Cs1 Se2 Y1 (space group R3m, rhombohedral) was studied in DFT-PBEsol, where its bulk elastic modulus equals 37 GPa.
Within DFT-HSE06, L12 TiPd3 (space group Pm-3m) (remark: without LO-TO splitting) is found to have a highest optical phonon frequency at Γ of 218 cm⁻¹.